DFT results

compound, case, theory, remark, result
amorphous Al2O3 surface bearing 7.2 OH groups per nm², "reaction [C6H5N]H* + MoO2(acac)2 → [C6H5N]MoO2(acac)* + Hacac (MoO2(acac)2 = bis(acetylacetonato)dioxomolybdenum) at a full inhibitor layer of aniline (bound by aniline + OH* → C6H6N* + H2O; 4.5 per nm²), less one molecule per cell,, 1.11 nm² surface unit cell, gas-phase pressure of 10 Pa", transition-state theory on rev-vdW-DF2//r2SCAN+rVV10, not checked against measurements; crowded by its periodic images; one patch of a glass that a learned potential made; the slab has a lower form; with estimated vibrations, "log10 of the site-normalized net reaction rate in s⁻¹ at 150 °C, with competing channels neglected -15.6; log10 of the site-normalized net reaction rate in s⁻¹ at 250 °C, with competing channels neglected -13.5; log10 of the site-normalized net reaction rate in s⁻¹ at 350 °C, with competing channels neglected -12.0"
bare W(110) surface, "reaction HfCl4 → HfCl3* + Cl* at a full inhibitor layer of phenol (bound by phenol → C6H5O* + ½ H2; 2.7 per nm²), less one molecule per cell,, simulation cell cross-section 1.48 nm²", r2SCAN+rVV10, not checked against measurements, "ETS relative to the separated reactants -1.93 eV; ETS − EIS, with the adsorbed state as initial state (IS) 0.80 eV; inhibitor-induced shift in transition-state energy (inhibited minus uninhibited surface, each at its best site) 1.09 eV; energy change of reaction from isolated reactants to adsorbed products -2.27 eV"
bare Co(0001) surface, "reaction Mo(cht)(CO)3 → Mo(cht)(CO)2* + CO* (Mo(cht)(CO)3 = tricarbonyl(cycloheptatriene)molybdenum), simulation cell cross-section 0.84 nm²", RPBE//r2SCAN+rVV10, r2SCAN+rVV10 missed its lab check on barriers, "ETS − EIS, with the adsorbed state as initial state (IS) 0.14 eV; ETS relative to the separated reactants 0.32 eV"
bare Mo(110), "reaction [C6H13S]* + MoO2Cl2 → Cl* + [C6H13S]MoO2Cl* at a full inhibitor layer of hexanethiol (bound by HexSH → C6H13S* + ½ H2; 5.9 per nm²), less one molecule per cell,, 1.54 nm² cell", r2SCAN+rVV10, not checked against measurements; other bonds change too; the reference layer relaxed to a lower form, energy change of reaction from isolated reactants to adsorbed products -3.74 eV; reaction energy between isolated reactants and isolated products 1.70 eV
"hydroxylated monoclinic ZrO2(-111), with 4.5 bridging OH per nm², carrying the product of Ru(C6H6)(chd) → Ru(C6H6)* + chd", "reaction Ru(C6H6)* + H2 → Ru(H2)* + C6H6 (with the co-reactant's H-H bond parted), simulation cell cross-section 1.33 nm²", rev-vdW-DF2//r2SCAN+rVV10, not checked against measurements; a lower path may exist, "ETS − EIS, with the adsorbed state as initial state (IS) 0.75 eV; ETS relative to the separated reactants 0.62 eV"
bare TiN(100) surface, "reaction Mo(cht)(CO)3 → Mo(cht)(CO)2* + CO* (Mo(cht)(CO)3 = tricarbonyl(cycloheptatriene)molybdenum) at a full inhibitor layer of acetylacetone (enol) (bound by Hacac → C5H7O2* + ½ H2; 3.4 per nm²), 1.78 nm² surface unit cell, gas-phase pressure of 10 Pa", transition-state theory on r2SCAN+rVV10, "not checked against measurements; from a constrained structure, not a true saddle; with estimated vibrations", log10 of the fraction of impinging molecules that react at 250 °C -42.1
bare noncrystalline HfO2, "tricarbonyl(trimethylenemethane)ruthenium adsorbed, 1.19 nm² surface unit cell, gas-phase pressure of 10 Pa", transition-state theory on rev-vdW-DF2//r2SCAN+rVV10, this method missed its lab check on desorption; one patch of a glass that a learned potential made; the adsorbed molecule has a nearly broken bond, "log10(equilibrium coverage) of the molecularly adsorbed species at 250 °C, as a fraction of sites and with reactions neglected -7.0"
bare Ru(0001) surface, "reaction Cu(dmap)2 → Cu(dmap)* + dmap* (Cu(dmap)2 = bis(1-dimethylamino-2-propoxo)copper), simulation cell cross-section 1.57 nm²", r2SCAN+rVV10, this method missed its lab check on barriers; a higher saddle may lie on the way; the adsorbed molecule has a nearly broken bond, "ETS − EIS, with the adsorbed state as initial state (IS) 1.21 eV"
clean (001) surface of C54-TiSi2, "H2O adsorbed on a full inhibitor layer of acetylacetone (enol) (bound by Hacac → C5H7O2* + H*; 2.6 per nm²), simulation cell cross-section 1.57 nm²", r2SCAN+rVV10, includes a rearrangement of the surface; the slab has a lower form, "shortest O–Ti distance between the molecule and the surface (O in the molecule, Ti in the surface) 2.11 Å; shortest H–O distance between the molecule and the surface (H in the molecule, O in the surface) 1.43 Å; maximum fractional increase in the molecule's O-H bond length upon adsorption 9 %; sum of the Bader net atomic charges over the adsorbed molecule -0.01 e"
"Si0.5Ge0.5(100) with OH on each dimer's Si and H on its Ge, on alternate sides of the row", "reaction Ru(EtCp)2 → Ru(EtCp)* + EtCp* (with further changes of bonds, opening one of the surface's Si-Ge bonds; Ru(EtCp)2 = bis(ethylcyclopentadienyl)ruthenium), 1.22 nm² surface unit cell, gas-phase pressure of 10 Pa", transition-state theory on rev-vdW-DF2//r2SCAN+rVV10, this method missed its lab check on sticking probabilities; a higher saddle may lie on the way; one random arrangement of the alloy; with estimated vibrations, "log k (base 10, k in s⁻¹) for the surface reaction from the adsorbed state at 250 °C -18.8"
Si0.5Ge0.5(100)-(2×1) with one H on each dimer atom versus amorphous HfO2 with 6.7 OH per nm², "initial uptake of MoO2Cl2 with no inhibitor, precursor gas at 10 Pa", transition-state theory on rev-vdW-DF2//r2SCAN+rVV10 (no better than guessing on published processes), "this method missed its lab check on sticking probabilities; first steps on ideal surfaces, not a film's selectivity; one patch of a glass that a learned potential made; the limits are for a further step that takes 1 s or no time; this approach missed its lab check on selectivity", lower-bound Δlog₁₀(uptake rate) at 250 °C (H-terminated SiGe minus HfO2) -9.9; lower-bound Δlog₁₀(uptake rate) at 400 °C (H-terminated SiGe minus HfO2) -9.1; lower-bound Δlog₁₀(uptake rate) at 550 °C (H-terminated SiGe minus HfO2) -7.7; upper bound of the log10 uptake rate on hydrogen-terminated SiGe relative to HfO2 at 250 °C -7.3; upper bound of the log10 uptake rate on hydrogen-terminated SiGe relative to HfO2 at 400 °C -6.5; upper bound of the log10 uptake rate on hydrogen-terminated SiGe relative to HfO2 at 550 °C -5.7
bare Cu(111) surface, "reaction [C2H5S]* + HfCl4 → Cl* + [C2H5S]HfCl3 at a full inhibitor layer of diethyl disulfide (bound by Et2S2 → 2 C2H5S*; 2.7 per nm²), 1.48 nm² surface unit cell, gas-phase pressure of 10 Pa", transition-state theory on r2SCAN+rVV10, "not checked against measurements; from a constrained structure, not a true saddle; the products lie above the transition state; the top may be a constrained point on the way into the layer; with estimated vibrations", "Arrhenius Ea of the reaction from the adsorbed state at 250 °C 0.40 eV; log10 A (s⁻¹), reaction from the adsorbed state, 250 °C 12.4; log k (base 10, k in s⁻¹) for the surface reaction from the adsorbed state at 250 °C 8.5; log10 of the fraction of impinging molecules that react at 250 °C -4.9"
"amorphous MoO3 slab with a surface OH density of 4.1 per nm², modeling the native oxide on molybdenum", "reaction Ru(PhEt)(Et-chd) → C16H21Ru* + H* (by C-H scission; Ru(PhEt)(Et-chd) = (1-ethyl-1,4-cyclohexadiene)(ethylbenzene)ruthenium), simulation cell cross-section 1.46 nm²", HSE06-D3(BJ)//r2SCAN+rVV10, "r2SCAN+rVV10 missed its lab check on barriers; a lower path may exist; from a constrained structure, not a true saddle; its electronic state is in doubt; one patch of a glass that a learned potential made", "ETS − EIS, with the adsorbed state as initial state (IS) 1.62 eV; ETS relative to the separated reactants -0.58 eV"
amorphous Si3N4 with 4.3 NH2 and 4.3 NH per nm², "reaction N-[C6H12BO2]* + Hf(NMe2)4 → N-Hf(NMe2)3* + [C6H12BO2]NMe2 (Hf(NMe2)4 = tetrakis(dimethylamido)hafnium) at a full inhibitor layer of pinacolborane (bound by HBpin + H* → BC6H12O2* + H2; 1.7 per nm²), less one molecule per cell,, 1.16 nm² cell", HSE06-D3(BJ)//r2SCAN+rVV10, not checked against measurements; its edge-sharing tetrahedra may be unusually reactive; one patch of a glass that a learned potential made; the slab has a lower form, ETS relative to the separated reactants 1.22 eV; energy change of reaction from isolated reactants to adsorbed products 0.42 eV; reaction energy between isolated reactants and isolated products -0.72 eV
amorphous SiO2 with 4.1 OH per nm², "reaction O-[C3H9Si]* + Si(NCO)4 → O-Si(NCO)3* + [C3H9Si]NCO at a full inhibitor layer of (dimethylamino)trimethylsilane (bound by SiMe3(NMe2) + H* → SiC3H9* + C2H7N; 2.8 per nm²), 1.45 nm² cell, gas at 10 Pa", transition-state theory on HSE06-D3(BJ)//r2SCAN+rVV10, not checked against measurements; an unconfirmed saddle; one patch of a glass that a learned potential made; the separated products may be too high; the slab has a lower form; with estimated vibrations, "log10 of the site-normalized net reaction rate in s⁻¹ at 150 °C, with competing channels neglected -25.9; log10 of the site-normalized net reaction rate in s⁻¹ at 250 °C, with competing channels neglected -21.7; log10 of the site-normalized net reaction rate in s⁻¹ at 350 °C, with competing channels neglected -18.8"
hexagonal-phase La2O3(0001) hydroxylated to 10.0 OH groups/nm², "reaction O-H* + HfCl4 → O-HfCl3* + HCl at a full inhibitor layer of butanethiol (bound by BuSH + OH* → C4H9S* + H2O; 5.8 per nm²), less one molecule per cell,, 1.20 nm² surface unit cell, gas-phase pressure of 10 Pa", transition-state theory on optB88-vdW//r2SCAN+rVV10, "not checked against measurements; from a constrained structure, not a true saddle; the slab has a lower form; the surface has many forms, and lower ones may exist; the true top may be higher; with estimated vibrations", "Arrhenius Ea of the reaction from the adsorbed state at 250 °C 0.69 eV; log k (base 10, k in s⁻¹) for the surface reaction from the adsorbed state at 250 °C 5.6; log10 of the fraction of impinging molecules that react at 250 °C -4.7"
bare NiAl(110), "reaction Hf(MeCp)2Me(OMe) → Hf(MeCp)2(OMe)* + Me* (Hf(MeCp)2Me(OMe) = methoxo(methyl)bis(methylcyclopentadienyl)hafnium), 0.92 nm² cell, gas at 10 Pa", transition-state theory on rev-vdW-DF2//r2SCAN+rVV10, "this method missed its lab check on sticking probabilities; the product can fall back, so it assumes a further step that takes 1 s; with estimated vibrations", "log10 of the site-normalized net reaction rate in s⁻¹ at 150 °C, with competing channels neglected -7.8; log10 of the site-normalized net reaction rate in s⁻¹ at 250 °C, with competing channels neglected -9.6; log10 of the site-normalized net reaction rate in s⁻¹ at 350 °C, with competing channels neglected -10.8; log10 of the site-normalized net reaction rate in s⁻¹ at 450 °C, with competing channels neglected -11.6"
bare Pt(111) surface, "reaction [C4H7O]* + Ru(tmm)(CO)3 → [C4H7O]Ru(tmm)(CO)2* + CO (Ru(tmm)(CO)3 = tricarbonyl(trimethylenemethane)ruthenium) at a full inhibitor layer of butanal (bound by butanal → C4H7O* + ½ H2; 5.4 per nm²), simulation cell cross-section 1.67 nm²", rev-vdW-DF2//r2SCAN+rVV10, "not checked against measurements; from a constrained structure, not a true saddle; the reference layer relaxed to a lower form", "ETS relative to the separated reactants 4.24 eV; ETS − EIS, with the adsorbed state as initial state (IS) 4.58 eV"
bare Ir(111) surface, "reaction HfCp(NMe2)3 → C11H22HfN3* + H* (by C-H scission; HfCp(NMe2)3 = (cyclopentadienyl)tris(dimethylamido)hafnium), simulation cell cross-section 1.02 nm²", rev-vdW-DF2//r2SCAN+rVV10, r2SCAN+rVV10 missed its lab check on barriers; crowded by its periodic images, ETS relative to the separated reactants -2.16 eV
bare Si-Co-Si-terminated CoSi2(111) surface, "reaction C5H14NSi* → CH3* + C4H11NSi* at a full inhibitor layer of (dimethylamino)trimethylsilane (bound by SiMe3(NMe2) → SiC5H14N* + H*; 2.7 per nm²), simulation cell cross-section 1.10 nm²", transition-state theory on rev-vdW-DF2//r2SCAN+rVV10, r2SCAN+rVV10 missed its lab check on layers' densities and losses; faster ways of decomposing weren't searched; the products may lie far above their lowest places; with estimated vibrations, "log10 of the site-normalized net reaction rate in s⁻¹ at 150 °C, with competing channels neglected -16.2; log10 of the site-normalized net reaction rate in s⁻¹ at 250 °C, with competing channels neglected -10.7; log10 of the site-normalized net reaction rate in s⁻¹ at 350 °C, with competing channels neglected -6.9; log10 of the site-normalized net reaction rate in s⁻¹ at 450 °C, with competing channels neglected -4.2"
uncovered WC(0001) terminated by W, "reaction HfCl4 → HfCl3* + Cl* at a full inhibitor layer of aniline (bound by aniline → C6H6N* + ½ H2; 3.4 per nm²), less one molecule per cell,, 0.88 nm² surface unit cell, gas-phase pressure of 10 Pa", transition-state theory on rev-vdW-DF2//r2SCAN+rVV10, "not checked against measurements; from a constrained structure, not a true saddle; the layer has a lower form; with estimated vibrations", "log10 of the site-normalized net reaction rate in s⁻¹ at 150 °C, with competing channels neglected 4.2; log10 of the site-normalized net reaction rate in s⁻¹ at 250 °C, with competing channels neglected 4.1; log10 of the site-normalized net reaction rate in s⁻¹ at 350 °C, with competing channels neglected 3.9"
GaN(0001) with 0.75 ML OH + 0.25 ML H2O on the surface Ga atoms, "MoO2Cl2 adsorbed, simulation cell cross-section 1.05 nm²", transition-state theory on optB88-vdW//r2SCAN+rVV10, not checked against measurements; includes a rearrangement of the surface; the polar slab has an unscreened field; the slab has a lower form, Arrhenius desorption activation energy of the intact molecule at 250 °C 1.25 eV; decadic logarithm of the molecular desorption rate constant in s⁻¹ at 150 °C 4.7; decadic logarithm of the molecular desorption rate constant in s⁻¹ at 250 °C 7.6; decadic logarithm of the molecular desorption rate constant in s⁻¹ at 350 °C 9.5; decadic logarithm of the molecular desorption rate constant in s⁻¹ at 450 °C 10.9
amorphous Ta2O5 (4.7 OH/nm²) after O-H* + RuCp2 → O-Ru(C5H5)* + CpH, "reaction Ru(C5H5)* + H2 → RuH(C5H5)* + H* (with that H on an atom that held the fragment), 1.27 nm² surface unit cell, gas-phase pressure of 10 Pa", transition-state theory on HSE06-D3(BJ)//r2SCAN+rVV10, not checked against measurements; one patch of a glass that a learned potential made; the slab has a lower form, "log10 kr (reverse reaction, kr in s⁻¹) at 250 °C 6.2"